First-principles data

## ZnLiFrS₂ (space group I4̄m2)
DFT (r2SCAN) results
hole mass (in the ab plane): 1.7 m_e
hole mass (along c): 3.0 m_e

## Cu₂CaSrAs₂ (space group P3̄m1)
DFT (r2SCAN) results
hole mass (in the ab plane): 0.15 m_e
hole mass (along c): 0.86 m_e